{"formula": "4H-SiC", "sg": "P63mc", "case": "As on Si's site next to F on C's site, 4H polytype, charge +1, spin 1/2, on the hexagonal site of Si and the quasi-cubic site of C, about C1 symmetry, nucleus: Si with 4 C at 1.88 to 1.90 Å, 2.96 Å from the atom with the most spin", "xc": "HSE06", "atomic spin population (Voronoi partitioning) [electrons]": 0.025, "s-orbital spin population in the atom's PAW sphere [electrons]": 0.003, "N_p↑ − N_p↓ in the atom's PAW sphere [electrons]": 0.004, "integrated d spin density inside the atomic PAW sphere [electrons]": 0.006}
{"formula": "HfF4 surface with (100) orientation", "case": "ligand transfer F* + AlCl3 → Cl* + AlFCl2, which hands Cl to a top Hf atom (originally bonded to 6 F), surface unit cell of 1.52 nm²", "xc": "rev-vdW-DF2//r²SCAN+rVV10", "remark": "not checked against measurements", "reactant adsorption energy before reaction (negative means binding) [eV]": -1.42, "net reaction energy including product desorption, relative to the separated reactants [eV]": 0.01, "reaction energy with products still adsorbed, relative to the separated reactants [eV]": -1.53, "E_des(product) [eV]": 1.54}